First-principles data

Crystal  Space group  Functional  Volume per atom [A^3/atom]
C9H10N2O4S  P2_1, no. 4  r2SCAN+rVV10  9
PaPdSi  P3m1  r²SCAN  19
KRu2O8  C2/m  r²SCAN  17
Sc4CNS2  P2/m, no. 10  r²SCAN  15
Co2NiAl  I-4m2, no. 119  r²SCAN  11
NaInHfF6  P-31c, no. 163  r²SCAN  18
Li2MnIrO6  C2, no. 5  r2SCAN+U  10
VMo2  I4/mmm, no. 139  r²SCAN  15
Ti3Nb2Mo3  Immm  r²SCAN  16
La3MgC  Pm-3m  r²SCAN  30
BaFeAtO6  P312, no. 149  r2SCAN+U  16
La2BiCuSe5  Cmc2_1, no. 36  r2SCAN+rVV10  25
Ni2RhSb6  P-31m, no. 162  r²SCAN  22
AuGeP  R3m, no. 160  r²SCAN  22
C12H14ClN5O2S  P-1, no. 2  r2SCAN+rVV10  10
Ti6IrAl  Amm2, no. 38  r²SCAN  16
Li3SmDy2S6  C2/m, no. 12  r²SCAN  21
WMoTeSe2S  P3m1, no. 156  r2SCAN+rVV10  21
Rb3BiBr6  Pnma, no. 62  r2SCAN+rVV10  37
Cs4NaHf3H2F19  P2_1/m, no. 11  r²SCAN  17
RbMn3Sb5  P6/mmm, no. 191  r2SCAN+rVV10  26
Na2ScMoO4  P2/m, no. 10  r2SCAN+U  12
Rb2MoSe2S  C2/m, no. 12  r2SCAN+rVV10  33
Ti3V2Ga3  Immm, no. 71  r²SCAN  15
Hf2Fe3Pt  P6_3/mmc, no. 194  r²SCAN  15
PdCu2Zn5  I4/mmm, no. 139  r²SCAN  13
K2Hf(AsO4)2  P-3, no. 147  r²SCAN  17
Co4Ir3  P-1, no. 2  r²SCAN  13
Rb2H2P2O6·2H2O  P2_1/c, no. 14  r²SCAN  13
Sc4CuAu2Zn  R-3m, no. 166  r²SCAN  19
FrSr2IO6  R3, no. 146  r²SCAN  18
MnPd5P  P4/mmm, no. 123  r²SCAN  15